Simulation summary

Compound, Symmetry, Functional, net magnetic moment μ [μB/atom]
CaBe2P2, "P-3m1, #164", r2SCAN+rVV10, 0.00
K2PbMnSe4, "I-42m, #121", r2SCAN meta-GGA, 0.00